DFT results

With PW91, we obtain for tetragonal FeCoBaAs$_{2}$ (I-4m2, tetragonal) (remark: doubtful: it includes the strain energy of another functional's geometry) a heat of formation of -0.52 eV/atom. Calculations on monoclinic PtCo$_{2}$VSi$_{2}$ (P2$_{1}$/m, monoclinic) with SevenNet-l3i5 (machine-learned potential) yield a heat of formation of -0.60 eV/atom. Calculations on CuGe2TiO5 (P3m1) with SevenNet-0 (machine-learned potential) (remark: doubtful: it includes the strain energy of another functional's geometry) yield a heat of formation of -1.44 eV/atom. Calculations on monoclinic MoTi$_{3}$N$_{2}$ (Pc, monoclinic) with DFT-PBE yield a heat of formation of -1.09 eV/atom. Calculations on trigonal Mo$_{3}$W$_{2}$HfC$_{6}$ (P3m1, trigonal) with DFT-PBE yield a heat of formation of -0.17 eV/atom. Calculations on tetragonal ordered Ba$_{0.5}$Sr$_{0.5}$ZrO$_{3}$ (P4/mmm, tetragonal) with DFT-PBEsol yield a heat of formation of -3.35 eV/atom. With PET-OMat-S (machine-learned potential), we obtain for Ta2Si4C5 (R-3m) (remark: doubtful: it includes the strain energy of another functional's geometry) a heat of formation of -0.03 eV/atom. With SevenNet-0 (machine-learned potential), we obtain for IrRu3 (R-3m) a heat of formation of 0.05 eV/atom. Calculations on BaSc2HfO6 (R32) with DFT (r2SCAN) yield a heat of formation of -3.46 eV/atom. With PET-OMAD-S (machine-learned potential), we obtain for monoclinic WGeSi (Cm, monoclinic) a heat of formation of -0.22 eV/atom. With RPBE+D3, we obtain for trigonal GeSSe (P3m1, trigonal) a heat of formation of -0.19 eV/atom. With PBE+D3(BJ), we obtain for rhombohedral BiTiO$_{3}$ (R-3, rhombohedral) a heat of formation of -2.10 eV/atom. With DFT-PBE, we obtain for rhombohedral BiSc$_{2}$LaO$_{6}$ (R32, rhombohedral) a heat of formation of -2.90 eV/atom. With DFT-PBEsol, we obtain for orthorhombic Ag$_{3}$Cl$_{2}$Br (Immm, orthorhombic) (remark: doubtful: it includes the strain energy of another functional's geometry) a heat of formation of -0.38 eV/atom. With MACE-MPA-0 (machine-learned potential), we obtain for orthorhombic BiCu$_{2}$LaBa$_{2}$O$_{7}$ (Pmm2, orthorhombic) a heat of formation of -2.05 eV/atom. With DFT (LDA), we obtain for ScAl3N4 (P3m1) (remark: doubtful: it includes the strain energy of another functional's geometry) a heat of formation of -1.94 eV/atom. Calculations on cubic SnNiCuAg (F-43m, cubic) with DFT (LDA) yield a heat of formation of 0.04 eV/atom. Calculations on orthorhombic TaAgS$_{3}$ (Amm2, orthorhombic) with PW91 (remark: doubtful: it includes the strain energy of another functional's geometry) yield a heat of formation of -0.41 eV/atom. Calculations on hexagonal Sn$_{3}$NbTe$_{8}$ (P-6m2, hexagonal) with DFT (LDA) (remark: doubtful: it includes the strain energy of another functional's geometry) yield a heat of formation of -0.10 eV/atom. Calculations on MgAuP (Pnma) with DFT-PBEsol (remark: doubtful: it includes the strain energy of another functional's geometry) yield a heat of formation of -0.34 eV/atom. With r2SCAN+rVV10, we obtain for rhombohedral PbMg$_{4}$Si (R3m, rhombohedral) (remark: doubtful: it includes the strain energy of another functional's geometry) a heat of formation of 0.05 eV/atom. Calculations on orthorhombic Ag$_{3}$InO$_{2}$ (Cmme, orthorhombic) with DFT (LDA) yield a heat of formation of -0.25 eV/atom. With DFT-PBE, we obtain for tetragonal CoIr$_{5}$Sc$_{2}$B$_{2}$ (P4/mbm, tetragonal) a heat of formation of -0.66 eV/atom. With DFT-PBEsol, we obtain for wurtzite CdTe (optimized starting from the Cmc2_1 phase) a heat of formation of -0.38 eV/atom. Experimentally, CdTe (zincblende, F-43m) has a formation enthalpy of -22.1 kcal/mol. With WC, we obtain for Ga3AlP3Sb (Pmm2) (remark: doubtful: it includes the strain energy of another functional's geometry) a heat of formation of -0.30 eV/atom. Calculations on TaAs (I41md) with SCAN (remark: doubtful: it includes the strain energy of another functional's geometry) yield a heat of formation of -0.58 eV/atom. Calculations on rhombohedral VAlC$_{2}$ (R3m, rhombohedral) with PET-MAD-S 1.6 (machine-learned potential) yield a heat of formation of 0.03 eV/atom. With revPBE, we obtain for tetragonal AlCuCo (I4mm, tetragonal) a heat of formation of -0.18 eV/atom. Calculations on orthorhombic CoIrSc (Pnma, orthorhombic) with DFT-PBE yield a heat of formation of -0.42 eV/atom. Calculations on tetragonal MnTiLa$_{2}$O$_{6}$ (P4/mmm, tetragonal) with DFT-PBEsol (remark: doubtful: it includes the strain energy of another functional's geometry) yield a heat of formation of -2.98 eV/atom. With SevenNet-l3i5 (machine-learned potential), we obtain for orthorhombic ZnHf$_{3}$ (Pmm2, orthorhombic) a heat of formation of -0.03 eV/atom. With DFT (r2SCAN), we obtain for cubic HfCs$_{2}$I$_{6}$ (Fm-3m, cubic) a heat of formation of -1.62 eV/atom.